First-principles data

1. Ca₂BaP₂ in P-3m1: r2SCAN+rVV10 formation enthalpy -1.36 eV per atom
2. WMnLi₂O₆ in R3: r2SCAN+U formation enthalpy -2.16 eV per atom
3. Sr6ScAl(BO3)6 in R-3: DFT (r2SCAN) formation enthalpy -3.14 eV per atom
4. TlNi₆Pr₁₂ in Im-3: DFT (r2SCAN) formation enthalpy -0.24 eV per atom
5. CuNb₂Si₂ in Immm: r2SCAN+rVV10 formation enthalpy -0.57 eV per atom
6. Sc₃GeS₂ in Immm: DFT (r2SCAN) formation enthalpy -1.76 eV per atom
7. rock-salt barium monoxide in Fm-3m: DFT (r2SCAN) formation enthalpy -2.76 eV per atom; vs measured: formation enthalpy = -553.5 kJ/mol
8. MgO in Fm-3m: r2SCANh formation enthalpy -2.99 eV per atom; vs measured: formation enthalpy = -601.24 kJ/mol (periclase, 298.15 K)
9. Mn₂ThGe₂ in I4/mmm: DFT (r2SCAN) formation enthalpy -0.60 eV per atom
10. MnRu3Ge8 in P4/mmm: DFT (r2SCAN) formation enthalpy -0.09 eV per atom
11. Li4SrP3 in P4/mmm: DFT (r2SCAN) formation enthalpy -0.88 eV per atom
12. Ga₂Nb₃ in P4/mbm: DFT (r2SCAN) formation enthalpy -0.45 eV per atom
13. ScRbTe₂ in R-3m: r2SCAN+rVV10 formation enthalpy -1.47 eV per atom
14. NbCuAg₂Te₄ in P-42m: r2SCAN+rVV10 formation enthalpy -0.28 eV per atom
15. Y2NpS3 in P-3m1: DFT (r2SCAN) formation enthalpy -2.21 eV per atom
16. VNbCl₆ in P-31m: r2SCAN+U+rVV10 formation enthalpy -1.52 eV per atom
17. Mn₃Se₄O₁₂ in P-1: r2SCAN+U+rVV10 formation enthalpy -1.29 eV per atom
18. Bi₂Sn₂Y₅ in Cmce: r2SCAN+rVV10 formation enthalpy -1.00 eV per atom
19. Tb2NiB10 in Pbam: DFT (r2SCAN) formation enthalpy -0.59 eV per atom
20. Ti₃GeC₂ in P6₃/mmc: DFT (r2SCAN) formation enthalpy -0.95 eV per atom
21. CdAgNaSe₂ in P2/m: DFT (r2SCAN) formation enthalpy -0.75 eV per atom
22. Al₃Ni₄Mn in Im-3m: DFT (r2SCAN) formation enthalpy -0.57 eV per atom
23. Ni₂Sc₆Si in P-62m: DFT (r2SCAN) formation enthalpy -0.36 eV per atom
24. CsCdAs in P4/nmm: r2SCAN+rVV10 formation enthalpy -0.57 eV per atom